Calculated properties

Task: estimate the HSE06 result for the point defect La_Si in β-silicon carbide (defect charge of -1) (remark: from a small supercell, whose images affect the defect strongly).
Answer: direction-independent on-site spring constant k of lanthanum 20.4 eV/Å²

Q: What does r2SCAN give for the point defect La_C in diamond (carbon) (defect charge of +1)?
A: The on-site force constant of La along the softest direction is 32.8 eV/Å², the on-site IFC of La (intermediate axis) is 32.8 eV/Å² and the on-site spring constant k_max of lanthanum in the direction of greatest stiffness is 79.4 eV/Å².

Q: What does r2SCAN give for the point defect La_Zn in wurtzite zinc(II) oxide (space group #186) (defect charge of +1)?
A: The on-site force constant of La along the softest direction is 13.6 eV/Å², the on-site IFC of La (intermediate axis) is 15.9 eV/Å² and the on-site spring constant k_max of lanthanum in the direction of greatest stiffness is 15.9 eV/Å².